Simulation summary

formula, symmetry, method, result
AgMn2LiN, "P4/mmm, tetragonal", r2SCAN, net magnetization 0.00 Bohr magnetons per atom
cubic ZrFeF6, -, r2SCAN, computed band gap 0.69 eV
CrNa2O3, "Cmcm, orthorhombic", r2SCAN+U, site magnetic moment (max.) 1.41 Bohr magnetons; magnetisation μ0M 0.00 T; energetic preference for ferromagnetism over the lowest-lying alternative ordering -96.4 meV per magnetic atom
Sn4MoHf, "F222, orthorhombic", r2SCAN, volume per atom 22.6 A^3/atom
HfMgLi2O4, "P2/m, monoclinic", r2SCAN, volume per atom 10.0 A^3/atom
Li5AsSe4, "P21/m, monoclinic", r2SCAN, net magnetization 0.00 Bohr magnetons per atom
LaCBr, "C2/m, monoclinic", r2SCAN, net magnetization 0.00 Bohr magnetons per atom
CsAs3F10, "Cm, monoclinic", r2SCAN, net magnetization 0.00 Bohr magnetons per atom
Ga2Gd, "I41/amd, tetragonal", r2SCAN, site magnetic moment (max.) 7.17 Bohr magnetons; magnetisation μ0M 0.00 T; Fermi-level spin polarization magnitude 0.0 %; energetic preference for ferromagnetism over the lowest-lying alternative ordering -9 meV per magnetic atom
FeCuCl6, "R3, rhombohedral", r2SCAN+rVV10, computed smallest valence-to-conduction band separation at the same k-point 0.76 eV
Tl3OI, "Pm-3m, cubic", r2SCAN+rVV10, formation energy per atom -0.47 eV/atom
Be3S2O8Cl2, "Fdd2, orthorhombic", HSE06, net magnetization 0.00 Bohr magnetons per atom